Calculated properties

Compound; Symmetry; Case; Functional; Result
tetragonal Ag2MgGeO4; I-4, #82; -; r2SCAN meta-GGA; "mass density 5.70 g/cm^3; energy relative to competing phases 42 meV per atom; cohesive energy 4.32 eV/atom"
monoclinic Sr3Zn4Al2; C2/m, #12; -; r2SCAN meta-GGA; "root mean square Fermi velocity 4.48 10⁵ m/s; plasma frequency along the a axis 2.67 eV; intraband plasma frequency for b-axis polarisation 4.14 eV; c-axis plasma frequency 2.98 eV"
rhombohedral ZnAlSbTe; R3m, #160; -; HSE06 hybrid DFT; "κL along a at 300 K (HSE06, BTE) 16.05 W/m-K; κ_lat along the b axis at 300 K from the phonon Boltzmann equation in HSE06 16.05 W/m-K; κL,c (300 K, BTE, HSE06) 14.23 W/m-K; phonon mean free path at 50% cumulative lattice thermal conductivity at 300 K (BTE, HSE06) 93.5 nm; isotropic average of κl at 300 K in the absence of isotopic disorder (HSE06 Boltzmann transport calculation) 16.05 W/m-K; 4ph share of the total scattering rate of heat-carrying phonons at 300 K (HSE06 phonon BTE) 14.8 %"
gurimite (Ba3V2O8); -; (0001) face; r²SCAN+rVV10; surface energy per unit area 0.71 J m-2
NaCl-type DyP; -; -; r²SCAN+rVV10; "shear modulus 68 GPa; Young's modulus E 164 GPa"
ScAgSn2; P4/mmm; (111) surface; r2SCAN meta-GGA; surface energy per unit area 0.62 J m-2
scheelite-type KTcO4 (001); -; -; r2SCAN meta-GGA; surface energy per unit area 0.20 J m-2
monoclinic SnV3O9; Cc, #9; element: V; PBEsol+U+V; "average U value from linear response theory 7.08 eV; average metal–ligand intersite Hubbard V from linear response 1.82 eV; PBEsol+U+V d-orbital weight at the VBM 45 %"